Calculated properties

Calculations on monoclinic Ga<sub>2</sub>IrTi<sub>3</sub> (C2/c) with r²SCAN yield a formation energy from the elements of -0.61 eV atom⁻¹.
Calculations on monoclinic Sn<sub>4</sub>Pd<sub>2</sub>Ca<sub>3</sub> (C2/m) with r²SCAN yield a mean atomic volume of 25.2 A^3/atom.
With r2SCAN+U, we obtain for monoclinic Li<sub>3</sub>VH<sub>2</sub>P<sub>2</sub>O<sub>9</sub> (C2/m) a b-axis hole effective mass of 8.3 m₀ and a m<sub>h</sub>* (∥ c) of 30 m₀.
With r2SCAN+rVV10, we obtain for triclinic C<sub>13</sub>H<sub>20</sub>BNO<sub>2</sub> (P-1) an electron effective mass at 3° from the c axis of 1.5 m₀, a conduction-band effective mass 5° off the ac-plane normal of 19 m₀ and an electron effective mass m<sub>e</sub>* at 10° from a of 35 m₀.
Calculations on tetragonal Gd<sub>2</sub>GeMoO<sub>8</sub> (I-4) with r²SCAN yield a convex hull distance ΔE<sub>hull</sub> of 0.0 meV per atom, an energy of cohesion of 6.21 eV atom⁻¹ and a ρ<sub>calc</sub> of 6.86 g cm⁻³.
Calculations on monoclinic CoPbLi<sub>4</sub>O<sub>6</sub> (C2) with r2SCAN+U yield a b-axis hole effective mass of 1.8 m₀, a hole effective mass at 6 degrees from the direction perpendicular to the ab plane of 2.9 m₀ and a hole band mass in a direction inclined at 6° to [100] of 5.3 m₀.
With r²SCAN, we obtain for YbRh3C (Pm-3m) a plasma energy ħω_p of 2.27 eV, an RMS Fermi velocity of 1.27 ×10⁵ m/s and a ρ<sub>0λ</sub> product of 16.4 ×10⁻¹⁶ Ω m².
With r²SCAN, we obtain for ScCuIn (P-6m2) a real permittivity ε′ at 633 nm of -5.3 and an Im(ε) at 633 nm of 12.